First-principles data

Task: estimate the r2SCAN meta-GGA result for Fe3Co3Cu4 [P3m1] (on the lattice of Fe3Co3Pd4).
Answer: electronic density of states near the Fermi level (within about 0.2 eV) 0.804 states/eV per atom, spin polarization around the Fermi energy -62.04 % and largest atomic spin magnetic moment 3.056 μ_B

Task: estimate the r2SCAN meta-GGA result for Cu4 Ga1 In1 Mn1 Zn1 [P4/mmm].
Answer: electronic density of states near the Fermi level (within about 0.2 eV) 0.306 states/eV per atom, spin polarization around the Fermi energy -19.92 % and largest atomic spin magnetic moment 3.804 μ_B

Q: What does DFT (PBEsol) give for Ca1 Ir1 Ni1 [Imma]?
A: The electronic density of states near the Fermi level (within about 0.2 eV) is 0.698 states/eV per atom.

Q: What does HSE06+D3(BJ) give for Se2 Sn1 Te2 V1 [P2/m] (remark: not the ground state)?
A: The electronic density of states near the Fermi level (within about 0.2 eV) is 0.235 states/eV per atom, the spin polarization around the Fermi energy is -9.06 % and the largest atomic spin magnetic moment is 1.827 μ_B.

Task: estimate the PBEsol+SOC result for quaternary Heusler MnRhCoSn [F4̄3m].
Answer: electronic density of states near the Fermi level (within about 0.2 eV) 0.298 states/eV per atom, largest atomic spin magnetic moment 3.486 μ_B and maximum absolute local orbital moment 0.050 μ_B

Q: What does WC give for Co1 Ir1 Mo2 [P4/mmm]?
A: The electronic density of states near the Fermi level (within about 0.2 eV) is 0.603 states/eV per atom and the average Fermi velocity is 5.484 10⁵ m/s.

Task: estimate the r2SCAN+D4 result for Ag2 Cu5 [I4/mmm] (started as Immm).
Answer: electronic density of states near the Fermi level (within about 0.2 eV) 0.288 states/eV per atom and ΔE relative to I4/mmm 0.73 meV/atom

Task: estimate the DFT (PBEsol) result for F4 Tl2 V1 [I4/mmm] (-1% biaxial strain in the (110) plane).
Answer: electronic density of states near the Fermi level (within about 0.2 eV) 0.481 states/eV per atom, spin polarization around the Fermi energy 74.11 %, largest atomic spin magnetic moment 1.937 μ_B, strain energy 0.682 meV/atom and average of the two in-plane principal stresses (tension taken as positive) -0.585 GPa